Nb5HfC4 (P-1) by DFT (PBEsol) (remark: doubtful: it relaxed to a cell whose proportions differ from the given one's by over 8%) → DOS within ~0.4 eV of EF 0.441 states/eV per atom
Ti5Si3 (P63/mcm), Sn-on-Si substitution (Sn_Si), 1 of 12 replaced by r2SCAN meta-GGA → DOS within ~0.4 eV of EF 0.659 states/eV per atom
Al5Ag3 (P-4m2) by AM05 → DOS within ~0.4 eV of EF 0.369 states/eV per atom
Sr4Ca4Mg3Ag (P1) by r2SCAN meta-GGA → DOS within ~0.4 eV of EF 0.972 states/eV per atom
Pt3PdLa4P2As2O4 (Fmm2) by r2SCAN meta-GGA → DOS within ~0.4 eV of EF 0.360 states/eV per atom
Al5InBa5 (P-6m2), neutral H interstitial (H_i), simulation box of 33 atoms by mBEEF → DOS within ~0.4 eV of EF 0.555 states/eV per atom
tetragonal IrV, As-on-Ir substitution (As_Ir), 1 of 16 replaced by r2SCAN+SOC → DOS within ~0.4 eV of EF 0.941 states/eV per atom
GaAlHg4Cu10 (Cmmm) by HISS → DOS within ~0.4 eV of EF 0.191 states/eV per atom